GeSi11C2 in R3m by PBEsol -> DOS within ~0.4 eV of EF 0.131 states/eV per atom
Ag₂In in P6̄2m by PBEsol (remark: doubtful: the k-mesh, or the interpolation on it, may be too coarse) -> DOS within ~0.4 eV of EF 0.272 states/eV per atom
Fe3Ge in Fm-3m, Pt substituting for Fe (next to 8 Fe), 4.17% Pt by TM -> DOS within ~0.4 eV of EF 0.891 states/eV per atom, spin polarization near EF -16.67 %, cell spin magnetic moment 42.4 μB, maximum atom-resolved spin moment 2.462 μB
TiPtTe4 in P-3m1, neutral Te vacancy (next to 3 Pt), 24-atom cell by HSE06+D3(BJ) -> DOS within ~0.4 eV of EF 0.375 states/eV per atom
NiGaSn in F4̄3m, Si-on-Ga substitution, site fraction 1/8 by HSE06 -> DOS within ~0.4 eV of EF 0.270 states/eV per atom
MoWNi₄Si₆ in Pm by PBEsol -> DOS within ~0.4 eV of EF 0.254 states/eV per atom, excess enthalpy over a mechanical mixture of Pmc21 MoNi₂Si₃ and Pmc21 WNi₂Si₃ -0.147 meV per atom
CuGe2P3 in Imm2, neutral P interstitial, 30-atom cell by BEEF-vdW -> DOS within ~0.4 eV of EF 0.141 states/eV per atom
NiIn₂ in Fddd by AM05 -> DOS within ~0.4 eV of EF 0.456 states/eV per atom
Ru₃NiAl₆ in Amm2, neutral Ru vacancy (next to 9 Al, 1 Ni and 4 Ru), calculated in a cell of 30 atoms by r2SCAN -> DOS within ~0.4 eV of EF 0.347 states/eV per atom
MoRh₂Al in P4/mmm, neutral O at an interstitial site, calculated in a cell of 32 atoms by rSCAN -> DOS within ~0.4 eV of EF 0.434 states/eV per atom
Sc6O5 in C2/m by PBEsol -> DOS within ~0.4 eV of EF 0.459 states/eV per atom, Hill shear modulus 92.80 GPa, Hill-averaged Young's modulus 234.8 GPa, highest Gamma-point phonon wavenumber of the calculated cell 480.2 cm⁻¹, ν (Hill average) 0.265, longitudinal acoustic velocity (polycrystalline average) 8.065 km/s
β-zirconium monosilicide, Ga-on-Si substitution, site fraction 1/12 by optB88-vdW -> DOS within ~0.4 eV of EF 0.336 states/eV per atom
Zr₃CN in R3m by r2SCAN (remark: doubtful: the average over energy may be far from the value at the Fermi level itself, and can even change the other way) -> DOS within ~0.4 eV of EF 0.508 states/eV per atom
Mo2Cr3Fe in R-3m, neutral C interstitial, 24-atom cell by r2SCAN -> DOS within ~0.4 eV of EF 1.044 states/eV per atom
CuO in P42/mmc, Ag substituting for Cu, 1 in 16 by r2SCAN -> DOS within ~0.4 eV of EF 0.538 states/eV per atom
La₃GeN in C2/m, neutral H at an interstitial site, calculated in a cell of 30 atoms by HSE06 -> DOS within ~0.4 eV of EF 0.548 states/eV per atom
TiCo₂NiSi₂ in P2₁/m by HSE06 -> DOS within ~0.4 eV of EF 0.364 states/eV per atom
G-phase MnAl₁₂, vanadium-on-Mn substitution, site fraction 1/4 by r²SCAN+rVV10 -> DOS within ~0.4 eV of EF 0.318 states/eV per atom
BaMg₂AgGa in I4mm, neutral Ga on the Ag site, calculated in a cell of 25 atoms by r2SCAN -> DOS within ~0.4 eV of EF 0.586 states/eV per atom
MgNi2Sb in Fm-3m, Pd substituting for Ni, 1 in 16 by PBEsol -> DOS within ~0.4 eV of EF 0.462 states/eV per atom
Sc10Sn3Sb3 in P31m, In substituting for Sb, 1 in 9 by rev-vdW-DF2 -> DOS within ~0.4 eV of EF 0.848 states/eV per atom
YZr₂Pt₉ in P4/mmm, neutral Pt vacancy (site 1 of 4), calculated in a cell of 24 atoms by vdW-DF3-opt1 -> DOS within ~0.4 eV of EF 0.362 states/eV per atom
Hf₂Ta₃Si₄ in P2₁/c by r²SCAN+rVV10 -> DOS within ~0.4 eV of EF 0.327 states/eV per atom
PdSe2 in Pa-3, Co substituting for Pd, 25% Co by LDA -> DOS within ~0.4 eV of EF 0.618 states/eV per atom
Ba₄PtAg₂ in P1̄, neutral Ag on the Pt site, calculated in a cell of 35 atoms by r²SCAN+D3(BJ) -> DOS within ~0.4 eV of EF 0.626 states/eV per atom
MgNb₃O₈ in Cm, Cl-on-O substitution (site 2 of 8), 4.17% Cl doping by vdW-DF-C09 (remark: doubtful: the cells may differ in a second way, such as a distortion that only some of them made, so their differences needn't come from the stated change) -> DOS within ~0.4 eV of EF 0.204 states/eV per atom
Ta₄MoCr in P4/mmm, neutral Mo vacancy, calculated in a cell of 24 atoms by OFR2 -> DOS within ~0.4 eV of EF 0.976 states/eV per atom
PtPd₆Cu in P4/mmm, Zn-on-Cu substitution, site fraction 1/4 by PBEsol -> DOS within ~0.4 eV of EF 1.396 states/eV per atom
Y₂NiAl₄Si₂ in C2/m, Pd-on-Ni substitution, site fraction 1/4 by HSE06 -> DOS within ~0.4 eV of EF 0.272 states/eV per atom
BaMgAu in P6̄m2, La-on-Ba substitution, site fraction 1/8 by r2SCAN -> DOS within ~0.4 eV of EF 0.747 states/eV per atom
WMo₅Al₂ in P4̄m2, neutral Mo vacancy (site 1 of 2), calculated in a cell of 32 atoms by HSE06 -> DOS within ~0.4 eV of EF 0.391 states/eV per atom
AuNi5Se8 in F-43m, neutral Se vacancy (next to 1 Au and 3 Ni), 28-atom cell by r2SCAN -> DOS within ~0.4 eV of EF 0.584 states/eV per atom